DFT results

When 6H hexagonal perovskite cesium nickel trifluoride is calculated with r²SCAN+U, the net magnetic moment is 0.13 μB per atom. When CsNiF3 (phase not stated) is measured, the saturation moment per atom is 0.12 μB (4.2 K, not the form ordering near 2.7 K).

When ZrAuSn2 (P4/mmm) is calculated with r²SCAN, the states at the Fermi level per eV per atom of its element (Zr 4d) is 0.77, the states at the Fermi level per eV per atom of its element (Au 5d) is 0.072, the states at the Fermi level per eV per atom of its element (Sn 5s) is 0.087 and the states at the Fermi level per eV per atom of its element (Sn 5p) is 0.33.

When BaCuBi2 (P4/nmm) is calculated with r²SCAN+rVV10, the states at the Fermi level is 0.51 per eV per atom.

When NaSnP (P3m1) is calculated with r²SCAN+rVV10, the nearest neighbours (Sn–P) is 2.60 Å and the nearest neighbours (Na–P) is 2.93 Å.

We ran r²SCAN+rVV10 on CsPHSe3 (C2/m) and found that its electrons per atom (filled shells, Cs 5p) is 6.0, its band centre from the valence band top (filled shells, Cs 5p) is -7.74 eV, its electrons per atom (filled shells, P 3p) is 3.0, its electrons per atom (filled shells, H 1s) is 0.7, its band centre from the valence band top (filled shells, H 1s) is -5.37 eV and its electrons per atom (filled shells, Se 4p) is 4.5.

When RbHgICl2 (Pmmn) is calculated with r²SCAN+rVV10, the hole mass (along b) is 1.0 m_e, the hole mass (along a) is 2.8 m_e and the hole mass (along c) is 3.2 m_e.

We ran r²SCAN on Sr3Au4Si2 (C2/m) and found that its formation energy is -0.73 eV per atom.

When EuHI (P4/nmm) is calculated with r²SCAN+rVV10, the field gradient Vzz (Eu) is 7.88 ×10²¹ V/m², the field gradient's asymmetry (Eu) is 0.00, the quadrupole coupling size (Eu) is 172 MHz, the highest NQR line (Eu) is 51.6 MHz, the field gradient Vzz (H) is -0.059 ×10²¹ V/m² and the field gradient's asymmetry (H) is 0.00.

We ran r²SCAN+U on Rb3CoF6 (P-1) and found that its electron density of states mass is 24 m_e, its effective density of conduction states at 300 K is 2.9e+21 per cm³, its distance to the next conduction band of its spin is 0.16 eV, its hole density of states mass is 24 m_e, its effective density of valence states at 300 K is 2.9e+21 per cm³ and its distance to the next valence band of its spin is 0.03 eV.

We ran r²SCAN on RbAl3P6O20 (C222_1) and found that its bulk modulus is 62 GPa.

We ran r²SCAN+rVV10 shifted to the HSE06 gap on HoICl2 (C2/m) and found that its refractive index at 589 nm (at 38° from c) is 1.85, its refractive index at 589 nm (at 49° from a) is 1.95 and its refractive index at 589 nm (along b) is 1.96.

When Mg2Ru2As (P4/mbm) is calculated with r²SCAN, the unscreened plasma energy of free electrons is 3.35 eV, the least unscreened plasma energy over polarisations is 2.52 eV, the lowest plasmon is 12.26 eV, the sunlight absorbed by an opaque piece is 48 %, the daylight through a 10 nm film is 21 % and the width of hyperbolic range is 0.14 eV.